First-principles data

PdCo2CrN (space group P4/mmm) / PET-OMat-S (machine-learned potential) / lowest optical phonon at the zone centre (negative if imaginary) 102.9 cm⁻¹
Hf3TiFe8 (space group R3m) / DFT (PBEsol) (remark: doubtful) / lowest optical phonon at the zone centre (negative if imaginary) 83.53 cm⁻¹
Ni3CoFe4 (space group P4/mmm) / PET-OMat-S (machine-learned potential) / lowest optical phonon at the zone centre (negative if imaginary) 78.00 cm⁻¹
Co2Ir2Mo3Ta (space group Fmm2) / PET-OMat-S (machine-learned potential) / lowest optical phonon at the zone centre (negative if imaginary) 93.84 cm⁻¹